Computed values

Within HSE06 ΔSCF on r2SCAN+rVV10 geometries, a C atom (bonded to 3 H and O; one of 4 alike) of intact adsorbed Hf(OMe)4 on anatase TiO2(001) hydroxylated to 4.7 terminal OH groups/nm² (areal coverage of 0.78 per square nanometer) (remark: its lab check passed, but had no case like this; the real surface's full reconstruction is left out) is found to have a C 1s BE (vs. E_vac of the adsorbate-free surface, one-point calibration to experiment) of 291.87 eV.
A C atom (in CH3; bonded to 3 H, and to Si of the surface) of reacted Pt(MeCp)Me3 (split into C9H15Pt (on N and Si) and H (on N)) on adsorbate-free β-Si3N4(0001) (areal coverage of 0.67 per square nanometer) was studied in r2SCAN ΔSCF on r2SCAN+rVV10 geometries (remark: its lab check passed, but had no case like this; the surface is metastable, as it has a lower form; other products may be lower), where its C 1s BE (vs. E_vac of the adsorbate-free surface, one-point calibration to experiment) equals 289.98 eV.
A C atom (in C6MoO5; bonded to O and Mo; C-O 1.18 Å, C-Mo 2.02 Å) of reacted Mo(CO)6 (split into C6MoO5 (on Si and Ti) and O (on Si and Ti)) on bare C54-TiSi2(001) (coverage 0.64 per nm²) was studied in r2SCAN ΔSCF on r2SCAN+rVV10 geometries (remark: its lab check passed, but had no case like this; the thin slab distorts; the surface is metastable, as it has a lower form; other products may be lower), where its C 1s BE (vs. EF, one-point calibration to experiment) equals 286.30 eV.
Within r2SCAN ΔSCF on r2SCAN+rVV10 geometries, a C atom (in C8H21HfN2S; bonded to 2 H, N and C; one of 4 alike) of the adsorbed product of the step O-Hf(NEt2)3* + H2S → O-Hf(NEt2)2(SH)* + HNEt2 (earlier: Hf(NEt2)4 binds at O-H and loses NEt2 as HNEt2) on α-cristobalite SiO2(101) with 4.9 single silanols per nm² (coverage 0.61 per nm²) (remark: its lab check passed, but had no case like this; the product may have lower forms) is found to have a C 1s BE (vs. E_vac of the adsorbate-free surface, one-point calibration to experiment) of 290.49 eV.